hybrid DFT (HSE06) predicts that orthorhombic NaPdF3 in Pnma, No. 62 has a largest atomic moment of 1.41 μB, a magnetisation of 0.00 T and a lead of parallel spins over the best other order of -109 meV per magnetic atom.
r²SCAN+U predicts that rhombohedral La3Mn2Sb3O14 in R-3m, No. 166 has a largest atomic moment of 4.28 μB, a magnetisation of 0.00 T and a lead of parallel spins over the best other order of -1 meV per magnetic atom.
r²SCANh predicts that spinel LiNi2O4 has a largest atomic moment of 0.59 μB, a magnetisation of 0.00 T and a lead of parallel spins over the best other order of -1 meV per magnetic atom.
DFT (r2SCAN) gives monoclinic Cu4Mn5F18 in P21/c, No. 14 (remark: the magnetic order is undecided) a largest atomic moment of 4.13 μB and a magnetisation of 0.74 T.